Calculated properties

The initial uptake of MoCl5 with no inhibitor on amorphous Si₃N₄ (4.3 NH₂ and 4.3 NH per nm²) relative to amorphous SiO₂ (4.1 OH per nm²) (precursor at 10 Pa) was studied in transition-state theory on rev-vdW-DF2//r2SCAN+rVV10 (no better than guessing on published processes) (remark: this method missed its lab check on sticking probabilities; first steps on ideal surfaces, not a film's selectivity; one patch of a glass that a learned potential made; the slab has a lower form; this approach missed its lab check on selectivity; uptake on Si3N4 may be too high; uptake on SiO2 may be too low), where its log10 of the uptake rate on Si3N4 over that on SiO2 (250 °C) equals 2.0 and its log10 of the uptake rate on Si3N4 over that on SiO2 (400 °C) equals 2.0.